Formula & Symmetry & System & Method & Remark & Result \\
\hline
ZnTe & - & H in an interstitial position, charge -1, C2v symmetry, local vibrational mode: the highest of 4, an asymmetric Zn-H-Zn stretch & RPBE at r2SCAN's lattice & - & harmonic frequency calculated in the 64-atom host supercell with one k-point 1307 1/cm \\
Mo(110) with no preadsorbed species & - & band of the Mo-F stretch of F bonded to Mo and W (4 modes per cell) at the reacting site before the step WF5* → WF4* + F* (earlier: WF6 dissociates at its bond to F), A_cell = 1.1 nm² & DFT-PBEsol & such values missed their lab check in r2SCAN+rVV10 & intensity-weighted mean harmonic frequency 347 1/cm \\
diamond-cubic Ge & Fd-3m & S on Ge's site next to interstitial F, at the measured lattice, charge +1, C3v symmetry, local vibrational mode: the only one, mainly a stretch of Ge-F & hybrid DFT (HSE06) & the cell may be too small & harmonic frequency calculated in the 64-atom host supercell with one k-point 457 1/cm \\
bare monoclinic ZrO2(-111) & - & band of the antisymmetric C-H stretch of CH3 bonded to N (the higher in wavenumber of 2 such; one mode per cell) at the reacting site after the step SiMe3(NMe2) → SiMe3* + NMe2*, 1.3 nm² cell & rev-vdW-DF2 & such values missed their lab check in r2SCAN+rVV10; the product may have lower forms & harm. freq. 2981 1/cm \\
alpha-cristobalite SiO2 (101) surface carrying 4.9 × 10¹⁴ single silanols/cm² & - & band of the Si-O stretch of O bonded to Hf and Si (mixed with the Hf-O stretch of O bonded to Hf and Si; one mode per cell) at the reacting site after the step O-HfI3* + H2O → O-HfI2(OH)* + HI (earlier: HfI4 binds at O-H and loses I as HI), A_cell = 1.6 nm² & r2SCAN+rVV10 & such values missed their lab check in r2SCAN+rVV10; the product may have lower forms & harm. freq. 1014 1/cm; harmonic freq. (deuterated, H → D) 1016 1/cm \\
β-Ga2O3 & C2/m & Si on Ga's site next to Zn on Ga's site, charge +1, at a 4-fold site of Ga, C1 symmetry, local vibrational mode: the 3rd highest of 4, mainly a stretch of O-Si & PBEsol at r2SCAN's lattice & its lab check passed, but had no case like this & harm. freq. 831 1/cm \\
β-Si3N4(0001) with NH2 and NH coverages of 6.0 and 6.0 nm⁻² & - & band of the C-C stretch of CH bonded to two C and Hf (the lower in wavenumber of 2 such; one mode per cell) at the reacting site after the step N-H* + HfCp(NMe2)3 → N-Hf(C5H5)(NMe2)2* + HNMe2, A_cell = 1.5 nm² & rev-vdW-DF2 & such values missed their lab check in r2SCAN+rVV10; the product may have lower forms & harm. freq. 1127 1/cm \\
hydroxylated (-111)-oriented monoclinic HfO2 surface with 2.3 × 10¹⁴ terminal and 2.3 × 10¹⁴ bridging OH per cm² & - & band of the antisymmetric C-H stretch of CH3 bonded to Al and Hf (one mode per cell) at the reacting site after the step O-H* + AlMe3 → O-AlMe2* + CH4, A_cell = 1.3 nm² & rev-vdW-DF2 & such values missed their lab check in r2SCAN+rVV10; the product may have lower forms & harm. freq. 3007 1/cm \\
ZnSe & - & In-Li pair (In(Zn)–Li(Zn)), charge 0, Cs symmetry, local vibrational mode: the highest of 3 & RPBE at r2SCAN's lattice & - & harmonic frequency calculated in the 64-atom host supercell with one k-point 433 1/cm \\
cubic Y2O3 & - & Zr-O pair (Zr(Y)–O(i)), charge -1, C1 symmetry, local vibrational mode: the highest of 3, mainly a stretch of Zr-O & PBEsol at r2SCAN's lattice & its lab check passed, but had no case like this & harm. freq. 654 1/cm \\
AlN & - & Y-N pair (Y(Al)–N(i)), charge +3, C1 symmetry, local vibrational mode: the highest of 2, mainly a stretch of N-N & RPBE at r2SCAN's lattice & the structure may be metastable in r2SCAN & harm. freq. 1474 1/cm \\
alpha-CaF2 & - & Na-H pair (Na(Ca)–H(i)), charge 0, C2v symmetry, local vibrational mode: the 3rd highest of 4, a bend or wag of H across its bonds to F and F & PBEsol at r2SCAN's lattice & - & harm. freq. 1050 1/cm \\
Si(100)-(2×1), with one H on each dimer atom & - & band of the symmetric C-H stretch of CH2 bonded to C and N (3 modes per cell) at the reacting site after the step Si-H* + Hf(NEt2)4 → Si-Hf(NEt2)3* + HNEt2, 1.2 nm² cell & DFT-PBEsol & the product may have lower forms & intensity-weighted mean harmonic frequency 2857 1/cm \\
hydroxylated α-Al2O3(0001) (15.3 bridging OH/nm²) & - & band of the antisymmetric C-H stretch of CH3 bonded to O (4 modes per cell) at the reacting site after the step O-H* + SiPh(OMe)3 → O-SiPh(OMe)2* + MeOH, A_cell = 1.4 nm² & rev-vdW-DF2 & such values missed their lab check in r2SCAN+rVV10; the product may have lower forms & intensity-weighted mean harmonic frequency 2983 1/cm \\
otherwise clean Si0.25Ge0.75(001)-2×1 & - & band of the bend of SiH bonded to two Ge and Si (the lower in wavenumber of 2 such; one mode per cell) at the reacting site before the step Cl* + H* → HCl(g) (at neighbouring atoms of two dimers in one row (Si-Cl and Si-H)), A_cell = 2.5 nm² & DFT-PBEsol & - & harm. freq. 534 1/cm \\
wurtzite GaN & P63mc & B on Ga's site next to Li on Ga's site, charge -2, C1 symmetry, local vibrational mode: the highest of 8 found about its light atoms, mainly a stretch of N-B & DFT (r2SCAN) & further local modes may be missing & harm. freq. 859 1/cm; harmonic vibrational frequency with the defect's ¹¹B replaced by ¹⁰B 882 1/cm; mode wavenumber in the harmonic approximation (one N 1.55 Å from the defect's B labelled as ¹⁵N rather than ¹⁴N) 851 1/cm \\
zinc-blende GaAs & F-43m & Ga on As's site next to Si on As's site, charge -1, Cs symmetry, local vibrational mode: the 2nd highest of 3 & PBEsol at r2SCAN's lattice & the structure may be metastable in r2SCAN & harmonic frequency calculated in the 64-atom host supercell with one k-point 361 1/cm \\
Ag(111) with no preadsorbed species & - & band of the rock of CH3 bonded to Si (mixed with the antisymmetric Si-C stretch of CH3 bonded to Si; the 2nd highest in wavenumber of 3 such; 2 modes per cell) at the reacting site after the step SiMe3(NMe2) → SiMe3* + NMe2*, A_cell = 1.2 nm² & DFT-PBEsol & such values missed their lab check in r2SCAN+rVV10; the product may have lower forms & intensity-weighted mean harmonic frequency 699 1/cm \\
bare Rh(111) & - & band of the antisymmetric C-H stretch of CH3 bonded to Al (2 modes per cell) at the reacting site after the step AlMe3 → AlMe2* + Me*, 1.0 nm² cell & r2SCAN+rVV10 & such values missed their lab check in r2SCAN+rVV10; the product may have lower forms & intensity-weighted mean harmonic frequency 3094 1/cm; anharmonic frequency (Morse estimate) 2967 1/cm; harmonic freq. (deuterated, H → D) 2288 1/cm \\
h-BN & P6_3/mmc, hexagonal & N-H pair (N(B)–H(i)), at the measured lattice, charge 0, Cs symmetry, local vibrational mode: the only one, mainly a stretch of N-H & DFT (r2SCAN) & - & harm. freq. 3608 1/cm; harmonic wavenumber with deuterium substituted for the hydrogen atom of the defect 2640 1/cm; mode wavenumber in the harmonic approximation (one N 1.00 Å from the defect's H labelled as ¹⁵N rather than ¹⁴N) 3600 1/cm \\
Ir(111) with no preadsorbed species & - & band of the C-C stretch of CH bonded to two C and Ir (mixed with the bend of CH bonded to two C and Ir; the higher in wavenumber of 2 such; one mode per cell) at the reacting site before the step C5H5* + H* → CpH (earlier: CpH dissociates at a bond to H), A_cell = 1.0 nm² & DFT-PBEsol & such values missed their lab check in r2SCAN+rVV10 & harm. freq. 1288 1/cm \\
diamond(111), with one H on each top C atom & - & band of the torsion of CH3 bonded to N (mixed with the skeletal bend at Hf bonded to C and three N; Hf-N stretch of N bonded to two C and Hf; the lower in wavenumber of 2 such; one mode per cell) at the reacting site after the step C-H* + Hf(NMe2)4 → C-Hf(NMe2)3* + HNMe2, 0.9 nm² cell & r2SCAN+rVV10 & the product may have lower forms; less sure, as it couples to atoms that were held & harm. freq. 301 1/cm \\
Al(111) with no preadsorbed species & - & band of the rock of CH3 bonded to Si (the highest in wavenumber of 3 such; 3 modes per cell) at the reacting site after the step SiMe3(NMe2) → SiMe3* + NMe2*, A_cell = 1.1 nm² & DFT-PBEsol & such values missed their lab check in r2SCAN+rVV10; the product may have lower forms & intensity-weighted mean harmonic frequency 792 1/cm \\
amorphous InGaZnO4 surface carrying 6.9 × 10¹⁴ OH/cm² & - & band of the Ga-O stretch of O bonded to two Ga and In (mixed with the In-O stretch of O bonded to two Ga and In; one mode per cell) at the reacting site after the step O-GaMe2* + H2O → O-GaMe(OH)* + CH4 (earlier: GaMe3 binds at O-H and loses Me as CH4), A_cell = 1.2 nm² & DFT-PBEsol & such values missed their lab check in r2SCAN+rVV10; one small patch, and a learned potential made the glass; the product may have lower forms & harm. freq. 627 1/cm \\
InP & - & Be-O pair (Be(In)–O(P)), charge +2, Cs symmetry, local vibrational mode: the 3rd highest of 8 found about its light atoms, an asymmetric P-Be-P stretch & PBEsol at r2SCAN's lattice & - & harmonic frequency calculated in the 64-atom host supercell with one k-point 577 1/cm \\
W(110) with no preadsorbed species & - & band of the bend of CH bonded to two C and Ru (mixed with the C-C stretch of CH bonded to two C and Ru; the 3rd highest in wavenumber of 6 such; 2 modes per cell) at the reacting site after the step RuCp2 → Ru(C5H5)* + C5H5*, A_cell = 1.1 nm² & rev-vdW-DF2 & such values missed their lab check in r2SCAN+rVV10; the product may have lower forms & intensity-weighted mean harmonic frequency 1042 1/cm \\
hydroxylated hexagonal La2O3(0001) with 10.0 × 10¹⁴ OH per cm² & - & band of the La-O stretch of O bonded to Hf and three La (the higher in wavenumber of 2 such; one mode per cell) at the reacting site after the step O-H* + O-HfCl3* → (O)2HfCl2* + HCl (earlier: HfCl4 binds at O-H and loses Cl as HCl), A_cell = 1.2 nm² & r2SCAN+rVV10 & such values missed their lab check in r2SCAN+rVV10; one of several forms of this termination; the product may have lower forms; less sure, as it couples to atoms that were held & harm. freq. 420 1/cm; harmonic freq. (deuterated, H → D) 413 1/cm \\
2H-WSe2 & P63/mmc & O on Se's site next to Ta on W's site, 2H polytype, at the measured lattice, charge -1, Cs symmetry, local vibrational mode: the highest of 4 & RPBE & - & harm. freq. 497 1/cm \\
bare Ru(0001) & - & band of the skeletal bend at Si bonded to three F and two Ru (mixed with the Ru-F stretch of F bonded to Ru and Si; the lower in wavenumber of 2 such; one mode per cell) at the reacting site before the step F* + SiF3* → SiF4 (earlier: SiF4 dissociates at its bond to F), 1.0 nm² cell & r2SCAN+rVV10 & such values missed their lab check in r2SCAN+rVV10 & harm. freq. 308 1/cm \\
AlAs & - & As-site O, charge +1, C3v symmetry, local vibrational mode: the highest of 5, 2-fold degenerate & RPBE at r2SCAN's lattice & the structure may be metastable in r2SCAN & harmonic frequency calculated in the 64-atom host supercell with one k-point 448 1/cm \\
zircon-type HfSiO4 & - & P-vacancy pair (P(Si)–Va(Hf)), charge -3, C2v symmetry, local vibrational mode: the highest of 2 & PBEsol at r2SCAN's lattice & its lab check passed, but had no case like this & harm. freq. 1188 1/cm \\
MgO(111) surface carrying 13.1 bridging OH groups per nm² & - & band of the O-H stretch of hydrogen-bonded OH bonded to three Mg (the lower in wavenumber of 2 such; one mode per cell) at the reacting site after the step O-H* + Hf(NMe2)4 → O-Hf(NMe2)3* + HNMe2, A_cell = 0.9 nm² & rev-vdW-DF2 & such values missed their lab check in r2SCAN+rVV10; the product may have lower forms & harm. freq. 3304 1/cm \\